First-principles data

According to r²SCAN+rVV10, Y2Bi4S9 (C2/m) has a volume per atom of 26 Å³ per atom.